Computed values

crystal; symmetry; system; functional; remark; result
AgHg2InSe2S2; Pc; -; PET-OMat-S (machine-learned potential); -; bulk modulus B 46 GPa
Au12Bi3Sb; Fmm2; -; PBEsol; -; density of states N(E) averaged over approximately E_F ± 0.4 eV 0.365 states/eV per atom
Zn2NiO3; P-3m1; -; rigid-ion Morse (force field); -; V/N 9.1 Å³ per atom
PuTe; Pm-3m; -; PBEsol+SOC; -; magnetic moment per atom 2.78 μB/atom
Li7Ag2; P-31m; -; r²SCAN; -; heat of formation -0.07 eV per atom
Tl2Cu2SnSe4; C2/m; -; SevenNet-0 (machine-learned potential); without LO-TO splitting; maximum zone-center phonon frequency (no LO-TO splitting) 148 cm-1
Co2AgGe4; R-3m; -; OFR2; -; calculated energy gap 0.00 eV
ReRh5Ni2; I4/mmm; -; PBEsol; -; magnetic moment per atom 0.10 μB/atom
Hf4PtPd; P4/mmm; +0.75% (001) biaxial strain; PBEsol; -; "density of states N(E) averaged over approximately E_F ± 0.2 eV 0.516 states/eV per atom; strain energy 1.132 meV atom⁻¹; average in-plane stress (tensile positive) 1.492 GPa"
Ca2Ta2O7; Fd-3m; +1% uniaxial strain along [110]; HSE06; -; calculated energy gap 3.75 eV
Mg2CrTaN4; P2/m; -1.5% uniaxial strain along [100]; SevenNet-0 (machine-learned potential); -; "strain energy 1.795 meV atom⁻¹; uniaxial stress (+ tensile, − compressive) -3.666 GPa"
MoNi2Ag; P4/mmm; -; rMS-RPBEl; doubtful: it includes the strain energy of another functional's geometry; heat of formation 0.11 eV per atom
KAlTe2; Cccm; -; HSE06; -; heat of formation -0.89 eV per atom
PtCu6Ge; P-6m2; -; MS1; -; heat of formation -0.10 eV per atom
FePtAl2; P4/mmm; -; SevenNet-0 (machine-learned potential); -; bulk modulus B 188 GPa
SrMg3PbN4; Cm; +3% uniaxial strain along [001], other dimensions held; PBEsol; doubtful: the gap is so narrow that the bands may be inverted; hole effective mass (harmonic mean over directions) 1.155 mₑ